DFT results

crystal & space group & functional & r2SCAN E$_{g}$ w/ SOC [eV] \\
\hline
orthorhombic AgHgSI & Pmma, no. 51 & r2SCAN + spin-orbit coupling & 1.66 \\
rhombohedral CdIn$_{4}$As$_{4}$Se & R3m, no. 160 & r2SCAN + spin-orbit coupling & 0.06 \\
rhombohedral Ra$_{2}$BiNbO$_{6}$ & R-3, no. 148 & r2SCAN + spin-orbit coupling & 2.18 \\
orthorhombic CaSc$_{2}$SiN$_{4}$ & Cmcm, no. 63 & r2SCAN + spin-orbit coupling & 1.49 \\